Compound; Symmetry; System; Theory; Density of states within about 0.4 eV of the Fermi energy [states/eV per atom]
Mo3W4; #12; neutral tungsten vacancy (V_W) (site 2 of 2), 28 atoms/cell; WC; 0.580